Task: estimate the r²SCAN result for MoHfN (P4/nmm).
Answer: E_form of the lowest-energy stoichiometric antisite pair 3.17 eV

Task: estimate the r²SCAN result for W₃Hf₃N (Fd-3m).
Answer: bulk modulus B 214 GPa

Task: estimate the r²SCAN result for N₂H₈Cd₄ClF₉ (P2₁/m).
Answer: shear modulus μ 15 GPa and tensile modulus 43 GPa

Task: estimate the r²SCAN result for Ti₂ScSi₆ (Cmcm).
Answer: net spin moment 0.00 Bohr magnetons per atom

Q: What does r2SCAN+rVV10 give for Ti₃Te₂S₄ (P-3m1)?
A: The formation enthalpy is -1.25 eV atom⁻¹.

Task: estimate the r²SCAN result for Zr₈Ga₃Si₅Te₈ (P-4m2).
Answer: formation enthalpy -0.72 eV atom⁻¹

Task: estimate the r2SCAN+U+rVV10 result for Cu₂Si₂O₅ (P1).
Answer: net spin moment 0.00 Bohr magnetons per atom

Q: What does r2SCAN+rVV10 give for AuAgF₄ (Cmc2₁)?
A: The calculated bandgap is 1.33 eV.